First-principles data

ZnAgYLa in No. 216, nickel atom occupying a silver lattice site (Ni(Ag)), 1 out of 8 by DFT-r2SCAN => ΔE_sub 0.1 eV